Computed values

1. Ir2TiAl4 (R-3m, rhombohedral): DFT (r2SCAN) (remark: without LO-TO splitting) ω_max(Γ) 394 cm^-1
2. TaNb2Cr2Mo (Cmmm, orthorhombic), -1.2% biaxial strain in the (010) plane: hybrid DFT (HSE06) mean atomic volume 15 Å3/atom
3. Zr2CuZn (P4/mmm, tetragonal): TPSS D(E) averaged from about 0.2 eV below to about 0.2 eV above E_F 0.956 states/eV per atom, average electron speed at the Fermi level 2.518 10⁵ m/s
4. Ga2SnPbSe2 (R3m, rhombohedral): rVV10 (remark: doubtful: the cells may differ in a second way, such as a distortion that only some of them made, so their differences needn't come from the stated change) Voigt–Reuss–Hill shear modulus 13.73 GPa, E_Hill 36.21 GPa
5. ordered In0.5Ga0.5S0.25Te0.5Se0.25 (Pm, monoclinic): r2SCAN+rVV10 (remark: doubtful: it includes the strain energy of another functional's geometry) E_f -0.5 eV/atom
6. PtRh3Cu2Al6 (I4mm): DFT (PBEsol) mean atomic volume 13 Å3/atom
7. Co2AlSi (Fm-3m, cubic): HISS net magnetic moment μ 0.4 μ_B/atom
8. Li2TiN2 (P-3m1, trigonal): DFT (PBEsol) (remark: doubtful) static k value 106